{"formula": "[RhCl₂(H₂O)₄]+ (solvent: water)", "case": "oct., spin mult. 1", "xc": "B3LYP-D4/C-PCM with no outer waters", "bond length d(Rh-Cl) [Å]": 2.315, "d_min(Rh–OH2) [Å]": 2.054, "maximum Rh–O distance to coordinated water [Å]": 2.115}